Formula & Space group & Case & Method & Remark & Result \\
\hline
Ni2SeS & P3m1 & Te substituting for S, 1 in 9 & r²SCAN & - & density of states within about 0.4 eV of the Fermi level 0.661 states/eV per atom \\
HfTaSe₄ & - & two-dimensional (2D) nanosheet & GGA-PBE & doubtful & density of states within about 0.4 eV of the Fermi level 0.395 states/eV per atom \\
Pt₂Al₃ & P3̄m1 & - & TPSS & - & density of states within about 0.4 eV of the Fermi level 0.191 states/eV per atom \\
TiVO₄ & Pc & - & GGA-PBEsol & - & density of states within about 0.4 eV of the Fermi level 0.350 states/eV per atom; spin polarisation near the Fermi level 84.23 %; largest spin moment on one atom 0.942 μB \\
LiBa₃N & P6₃/mmc & neutral N vacancy (VN), 30 atoms per supercell & r2SCAN+rVV10 & - & density of states within about 0.4 eV of the Fermi level 0.872 states/eV per atom \\
HfSeTe & P3m1 & - & r2SCAN+D3(BJ) & - & density of states within about 0.4 eV of the Fermi level 0.139 states/eV per atom \\
PtAs & P6₃/mmc & Ge atom occupying an As lattice site (GeAs), dopant: Ge, 6.25% & GGA-PBEsol & - & density of states within about 0.4 eV of the Fermi level 0.494 states/eV per atom \\
MoSiC₂ & P3m1 & neutral Mo vacancy (VMo) (site 2 of 2), 32 atoms per supercell & GGA-PBEsol & - & density of states within about 0.4 eV of the Fermi level 0.417 states/eV per atom \\
WMoAl₁₀ & P312 & - & r²SCAN & - & density of states within about 0.4 eV of the Fermi level 0.176 states/eV per atom \\
Ge₂PbC₃ & P3m1 & neutral interstitial Cu (Cuᵢ), 24 atoms per supercell & LDA & - & density of states within about 0.4 eV of the Fermi level 0.226 states/eV per atom \\
Ni₂Al₅ & C2/m & neutral Al vacancy (VAl) (next to 10 Al and 2 Ni), 28 atoms per supercell & TPSS & - & density of states within about 0.4 eV of the Fermi level 0.362 states/eV per atom \\
PtPd₂ & P3̄m1 & Co atom occupying a Pd lattice site (CoPd) (next to 12 Pd), on 1 of 16 sublattice sites & GGA-PBE & doubtful & density of states within about 0.4 eV of the Fermi level 1.520 states/eV per atom; spin polarisation near the Fermi level -15.44 % \\
Pd₃Cu & I4/mmm & neutral Pd vacancy (VPd) (site 1 of 2), 32 atoms per supercell & GGA-PBEsol & doubtful & density of states within about 0.4 eV of the Fermi level 1.063 states/eV per atom \\
SnGeSi & P3m1 & - & r²SCAN & - & density of states within about 0.4 eV of the Fermi level 0.041 states/eV per atom \\
W2MoVS8 & P3m1 & Sb substituting for S (site 6 of 8), 3.12% Sb & PBE+D3(BJ) & - & density of states within about 0.4 eV of the Fermi level 0.248 states/eV per atom; spin polarisation near the Fermi level -16.71 %; net spin moment of the cell 2.986 μB; largest spin moment on one atom 0.697 μB \\
Pt₄Ni₄Ge₃Si₅ & Pm & Ga atom occupying a Pt lattice site (GaPt) (site 2 of 4), dopant: Ga, 12.5% & GGA-PBEsol & - & density of states within about 0.4 eV of the Fermi level 0.327 states/eV per atom \\